Computed values

MgH4O2Br2 (No. 12)
functional: DSH
calculated bandgap energy: 7.91 eV

ordered Ba0.25Sr0.5Ca0.25Se (No. 10)
functional: AM05
remark: doubtful
electron effective mass m*: 0.39 mₑ

K2PtF4 (P4/mmm)
functional: MS2
remark: doubtful
harmonic mean of the directional hole effective masses: 0.861 mₑ

Cd3HgSe2Te2 (P3m1)
functional: vdW-DF3-opt1
formation energy per atom: -0.38 eV per atom

Ag2CdGeTe2Se2 (No. 5), biaxially strained by -0.75% in the (100) plane
functional: r2SCAN
longest Ag–neighbour distance in the first coordination sphere: 2.782 Å
ε_zz (z normal to the (100) plane): 1.036 %

In4Al2As3P3 (P3m1)
functional: r2SCAN
density ρ: 4.563 g/cc
mean NN distance: 2.489 Å
lattice parameter a: 4.135 Å
lattice constant c: 20.42 Å
mean distance d_avg of the 4 nearest atoms from the P site: 2.519 Å

Cs2AgTaSe4 (No. 70), uniaxial strain ∥ [010]: +2%, transverse dimensions constant
functional: PBEsol
lowest Γ-point phonon frequency excluding acoustic modes (imaginary reported as negative): 13.54 cm-1
orientationally averaged electronic relative permittivity ε_r,∞: 4.484
isotropically averaged refractive index n(λ → ∞): 2.118

MgHfPd2 (No. 225), +3% equibiaxial strain in (111), other strain components zero
functional: r2SCAN
lowest Γ-point phonon frequency excluding acoustic modes (imaginary reported as negative): 75.61 cm-1

IrGe2 (No. 58)
functional: PET-OMat-S (machine-learned potential)
Voigt–Reuss–Hill shear modulus: 58.32 GPa
VRH-averaged elastic modulus E: 152.9 GPa
Poisson's ratio (Voigt–Reuss–Hill average): 0.311
polycrystalline P-wave velocity: 4.476 km s⁻¹
polycrystalline transverse sound velocity: 2.343 km s⁻¹
Debye temperature (elastic): 300.1 K

TaHfWMo (No. 216), cell parameters taken from TaNbWMo
functional: LDA
density of states N(E) averaged over approximately E_F ± 0.2 eV: 1.015 states/eV per atom
average band velocity magnitude at E_F: 6.067 10⁵ m/s

L12 TaIr3 (Pm-3m), at 2 GPa
functional: HSE12
density of states N(E) averaged over approximately E_F ± 0.2 eV: 0.190 states/eV per atom
average band velocity magnitude at E_F: 9.095 10⁵ m/s

As3PTe6 (No. 6)
functional: BEEF-vdW
V/N: 30.5 Å³/atom